{"formula": "CsBSe3", "sg": "P2_1/c, monoclinic", "case": "(001) face, t_film = 6.1 Å", "xc": "HSE06@PBE", "calculated smallest direct gap [eV]": 2.549}
{"formula": "InAs", "case": "film, in (110) orientation,, thickness: approx. 11 Å", "xc": "SCAN", "calculated smallest direct gap [eV]": 0.869}